Simulation summary

Crystal; Space group; System; Theory; Remark; Result; experiment
cubic CaGeO3 perovskite; -; -; DFT-PBEsol; -; formation energy -2.33 eV per atom; CaGeO3 (triclinic, P-1): formation enthalpy -1285.3 kJ/mol (298 K)
Li2Lu2Pd2SiGe; R3m; 2 + 2 superlattice; DFT-HSE06; -; hole mass (harmonic mean over directions) 0.191 m_e; -
Sc2Co3Ir3B4; P6/mmm; 1 + 1 superlattice; DFT-r2SCAN; -; "density of states within about 0.4 eV of the Fermi level 0.399 states/eV per atom; spin polarisation near the Fermi level 18.35 %; largest spin moment on one atom 0.743 μB"; -
orthorhombic Sn2Sb2O4ICl; Amm2; -; DFT-PBEsol; doubtful: it relaxed to a cell whose proportions differ from the given one's by over 8%; electron effective mass 0.34 electron masses; -
orthorhombic HfTiCo2B6; Amm2; superlattice, 1/1 stacking; DFT-r2SCAN; -; density of states within about 0.4 eV of the Fermi level 0.221 states/eV per atom; -
orthorhombic Ta3FeNi; Cmmm; superlattice, 1/1 stacking; DFT-PBEsol; -; "density 14.69 g/cm³; mean distance to the nearest neighbour 2.629 Å; lattice constant a 4.415 Å; lattice constant b 15.13 Å; lattice constant c 4.451 Å; mean distance from Ni to its 9 nearest neighbours 2.599 Å"; -
orthorhombic BaAg2Pd; Cmcm; -; DFT-r2SCAN; -; density of states within about 0.4 eV of the Fermi level 0.369 states/eV per atom; -
monoclinic Y2PdPb; P2_1/m; -; OFR2; -; density of states within about 0.4 eV of the Fermi level 0.472 states/eV per atom; -
KErO2; R-3m; -; DFT-PBEsol; -; calculated band gap 0.00 eV; -
rhombohedral PbSnSe2; R3m; -; DFT-PBEsol; -; calculated band gap 0.26 eV; -
tetragonal W2IrCo; P4/mmm; -; DFT-PBEsol; -; volume 13.8 Å³ per atom; -
Co2AgSn; P4/mmm; -; RPA@PBEsol; doubtful: it includes the strain energy of another functional's geometry; formation energy 0.24 eV per atom; -
tetragonal ScInN2; P-4m2; superlattice, 1/1 stacking; DFT (LDA); -; volume 14.4 Å³ per atom; -
monoclinic Eu2Li2Te2HF; P2_1/m; superlattice, 2/2 stacking; DFT-r2SCAN; -; electron effective mass 0.54 electron masses; -
tetragonal Li2Cd2Ag; P4/m; superlattice, 1/1 stacking; rSCAN; doubtful: it includes the strain energy of another functional's geometry; formation energy -0.20 eV per atom; -
hexagonal MoN2; P-6m2; -; optB86b-vdW; -; volume 9.5 Å³ per atom; -